First-principles data

Compound, Symmetry, Method, Result
ordered Rb2KSb0.5As0.5, P-6m2, r2SCAN+rVV10, average Bader charge of Rb 0.67 e; average Bader charge of K 0.69 e; average Bader charge of Sb -2.03 e; average Bader charge of As -2.04 e
Fe5Co, P4/mmm, r2SCAN + SOC, Co orbital moment for magnetization along the c axis 0.060 μ_B; μ_orb of Co (spins ∥ a) 0.061 μ_B
ScNbSi2, P2/c, DFT-r2SCAN, unscreened Drude plasma energy 2.59 eV; minimum unscreened plasma energy over polarizations 2.35 eV; lowest bulk plasmon energy 18.29 eV; α_s (opaque sample) 46 %; daylight transmission at 10 nm thickness 24 %; width of the photon-energy range with hyperbolic dispersion 0.00 eV
CaMn2SnO6, R3, r2SCAN+U, rate of change of the band gap with pressure -27.7 meV/GPa; calculated dE_g/d ln V 3.94 eV; calculated slope of the minimum direct gap vs. ln(V/V_0) 4.54 eV; logarithmic volume derivative of the magnetic moment 0.14; bulk modulus B 142 GPa
CdCoPu2O8, Cmmm, r2SCAN+U, average Bader charge of Cd 1.41 e; average Bader charge of Co 1.50 e; average Bader charge of Pu 2.70 e; average Bader charge of O -1.04 e
Pt6ZnGa, P4/mmm, DFT-r2SCAN, rigidity modulus 80.4 GPa; Young's modulus (Y) 217 GPa; transverse contraction ratio 0.35; crystallographic density D_x 18.2 g/cm^3; bulk modulus B 238 GPa; A^U 0.43
Ag3ScF7, Cm, DFT-r2SCAN, saturation magnetization 0.075 T; spin polarization P at the Fermi energy -100 %
Y2Ni3AgSi4, P-4m2, DFT-r2SCAN, formation energy from the elements -0.73 eV per atom
Rb2MgH2F2, I4/mmm, DFT-r2SCAN, average volume per atom 16.3 A^3/atom
IrAs3O9, P-1, DFT-r2SCAN, effective mass of electrons at an angle of 10° to the crystallographic b axis 0.57 m₀; m_e* (10° from [101]) 0.70 m₀; effective electron mass at 32° to the a direction 0.84 m₀
Rh5Ga2Al, Pbam, DFT-r2SCAN, zz component of the Ga electric-field-gradient tensor in its principal axis system 3.40 ×10²¹ V/m²; η of the EFG at Ga 0.33; size of the Ga NMR quadrupolar coupling C_Q 14.1 MHz; highest NQR transition frequency for Ga 7.16 MHz; zz component of the Al electric-field-gradient tensor in its principal axis system 1.06 ×10²¹ V/m²; η of the EFG at Al 0.87
Sr2FeAlO6, Fm-3m, r2SCAN+U, rigidity modulus 113 GPa; Young's modulus (Y) 276 GPa; transverse contraction ratio 0.22; crystallographic density D_x 5.44 g/cm^3; bulk modulus B 162 GPa; A^U 0.23
NbAl, Cmmm, DFT-r2SCAN, density of states at the Fermi level 0.41 per eV per atom
TiMn3Co4, Im-3m, DFT-r2SCAN, formation energy from the elements -0.28 eV per atom
La8SnSb5, I-4, r2SCAN+rVV10, formation energy from the elements -1.27 eV per atom
Na3Sr2TaS6, C2/m, DFT-r2SCAN, formation energy from the elements -1.68 eV per atom
NbPdAs2, Pnma, DFT-r2SCAN, formation energy from the elements -0.58 eV per atom
HfFe6Sn6, P6/mmm, DFT-r2SCAN, Bader volume averaged over Hf sites 16.1 Å³; Bader volume averaged over Fe sites 13.1 Å³; Bader volume averaged over Sn sites 21.1 Å³
ZnAl2Te2Se2, C2, r2SCAN+rVV10, 3d-projected electron count per Zn site in the occupied bands 10; Zn 3d-band center vs. VBM (occupied states) -6.78 eV; 3p-projected electron count per Al site in the occupied bands 1.7; 5s-projected electron count per Te site in the occupied bands 1.7; Te 5s-band center vs. VBM (occupied states) -10.81 eV; 5p-projected electron count per Te site in the occupied bands 4.5
Fr3RbSe2, P-4m2, r2SCAN+rVV10, zz component of the Rb electric-field-gradient tensor in its principal axis system 0.58 ×10²¹ V/m²; η of the EFG at Rb 0.00; size of the Rb NMR quadrupolar coupling C_Q 1.86 MHz; highest NQR transition frequency for Rb 0.929 MHz; zz component of the Se electric-field-gradient tensor in its principal axis system 2.23 ×10²¹ V/m²; η of the EFG at Se 0.98
La12Ni6Zn, Im-3, DFT-r2SCAN, size of the Ni NMR quadrupolar coupling C_Q 26.4 MHz; highest NQR transition frequency for Ni 13.7 MHz; zz component of the Zn electric-field-gradient tensor in its principal axis system 0.00 ×10²¹ V/m²
La2Te2S, Ibam, r2SCAN+rVV10, zz component of the La electric-field-gradient tensor in its principal axis system -9.53 ×10²¹ V/m²; η of the EFG at La 0.33; size of the La NMR quadrupolar coupling C_Q 47.5 MHz; highest NQR transition frequency for La 10.1 MHz; zz component of the Te electric-field-gradient tensor in its principal axis system -6.28 ×10²¹ V/m²; η of the EFG at Te 0.53
C15 HoPt2, -, DFT-r2SCAN, average Bader charge of Ho 1.67 e; average Bader charge of Pt -0.83 e
NbV4Fe5, P4/mmm, DFT-r2SCAN, 4d-projected electron count per Nb site in the occupied bands 4.4; DOS-weighted average of E − E_F over occupied Nb 4d states -2.37 eV; 3d-projected electron count per V site in the occupied bands 3.9; DOS-weighted average of E − E_F over occupied V 3d states -2.39 eV; 3d-projected electron count per Fe site in the occupied bands 6.7; DOS-weighted average of E − E_F over occupied Fe 3d states -2.88 eV
LaMn2C3, Cmcm, DFT-r2SCAN, plasma frequency 1.61 eV; rms electron group velocity at E_F 2.37 ×10⁵ m/s; figure of merit ρ_0λ 49.5 ×10⁻¹⁶ Ω m²; plasma frequency along the direction where it is lowest 0.79 eV; maximum plasma energy ħω_p 2.18 eV; ρλ product along the best axis 27.4 ×10⁻¹⁶ Ω m²
C5H11Cl3GaN, P-1, r2SCAN+rVV10, E above hull 58 meV/atom; cohesive energy 4.07 eV per atom; crystallographic density D_x 1.79 g/cm^3
Na4Y3PuSe8, R-3m, r2SCAN+rVV10, average volume per atom 25.5 A^3/atom
Ca2CuTeO6, P2_1/c, r2SCAN+U, paramagnetic Curie temperature θ_p -15 K
BaMnFeF7, Cc, DFT-HSE06, calculated electronic band gap 3.07 eV
Ba2Ir4In13, Cmc2_1, DFT-r2SCAN, R at λ = 450 nm 50 %; R at λ = 550 nm 52 %; R at λ = 633 nm 53 %; R at λ = 650 nm 54 %
MgPtIrO6, P-31c, DFT-r2SCAN, energy separation to the next valence band of the same spin 0.00 eV
C7H7CuNO6, C2/c, r2SCAN+rVV10, rigidity modulus 19.4 GPa; Young's modulus (Y) 49.5 GPa; transverse contraction ratio 0.28; crystallographic density D_x 2.24 g/cm^3; bulk modulus B 25.4 GPa; A^U 4.9